Q: What does a learned potential, on a structure that the potential relaxed and DFT didn't give for trigonal Li9Sn2Si (No. 156)?
A: The V_MLIP (MLIP-relaxed geometry, not DFT-relaxed) is 16.35 Å³ per atom, the ΔEf with both energy and relaxation from an ML potential instead of DFT is -0.356 eV atom⁻¹ and the MLP-predicted formation energy with respect to competing phases for a structure relaxed by the MLP only, without DFT is 25 meV per atom.

Q: What does DFT-r2SCAN give for trigonal RaNiIO6 (No. 149)?
A: The volume per atom is 15.2 Å³ per atom.

Task: estimate the r2SCAN+rVV10 with independent particles and G0W0's gap result for cubic Rb2Sn2O3 (No. 199) (gap: G0W0, wavelength: 450, thickness: 500).
Answer: polarization-dependent absorption edge shift 0.00 eV, absorption coefficient at 450 nm 0.00 per μm, photovoltaic efficiency limit for an absorber thickness of 500 nm 6.0 %, electronic contribution to the relative permittivity at the independent-particle level 3.97 and νd 10.6

Q: What does DFT-r2SCAN give for Ir3HgB2 (P6/mmm)?
A: The B0 is 255 GPa.

Task: estimate the DFT-r2SCAN result for hexagonal YPt2Sn (No. 194).
Answer: crystal density 12.31 g cm⁻³, energy relative to competing phases -44 meV per atom, energy of cohesion 5.77 eV atom⁻¹ and N(EF) 0.44 per eV per atom

Task: estimate the DFT-PBE result for Mg2MnTiO6 (R3).
Answer: calculated minimum direct energy gap 2.27 eV

Task: estimate the r2SCAN+rVV10 result for Sr2CdAs2 (Cmc21).
Answer: formation energy from the elements -1.15 eV atom⁻¹

Task: estimate the r2SCAN+U result for monoclinic Mn2MoF7 (No. 5).
Answer: maximum atomic magnetic moment μ_max 4.17 μ_B, magnetization 0.00 T and energetic preference for ferromagnetism over the lowest-lying alternative ordering -30 meV per magnetic atom

Q: What does r2SCAN+rVV10 give for Cs4CdP2 (R-3m)?
A: The crystal density is 3.79 g cm⁻³, the energy relative to competing phases is -62 meV per atom and the energy of cohesion is 2.12 eV atom⁻¹.

Q: What does DFT-r2SCAN give for tetragonal PbSeO4 (No. 88)?
A: The formation energy from the elements is -1.03 eV atom⁻¹.
Experimentally, PbSeO4 (P21/c) has a formation enthalpy of -148 kcal/mol, or -1.07 eV/atom (single crystal, 298 K).

Task: estimate the r2SCAN+rVV10 result for orthorhombic K2TeOF4 (No. 63).
Answer: magnetic moment 0.00 Bohr magnetons per atom

Q: What does DFT-r2SCAN give for monoclinic LiGa2IBr6 (No. 4)?
A: The optical dielectric constant calculated with r2SCAN is 3.18.